Computed values

Crystal & Space group & System & Functional & Remark & Result \\
\hline
monoclinic magnesium zinc oxide (MgZnO$_{2}$) & C2/m & $\mathrm{V_{Zn}}^{0}$ defect, 48-atom cell & LDA & doubtful: the moment doesn't fit the electron count, so bands are partly filled on this k-mesh & net magnetic moment of the simulation cell (spin only) 0.657 μ_B; max. atomic spin moment m$_{s}$ 0.074 μ_B \\
hexagonal iron nickel phosphide (FeNiP) & P$\bar{6}$2m & $\mathrm{As_{P}}$ defect (next to 3 Fe and 6 Ni), 11.1% As & PBE & - & D(E) averaged from about 0.4 eV below to about 0.4 eV above E$_{F}$ 0.628 states/eV per atom; spin polarization near the Fermi level -49.84 %; net magnetic moment of the simulation cell (spin only) 11.02 μ_B; max. atomic spin moment m$_{s}$ 1.364 μ_B \\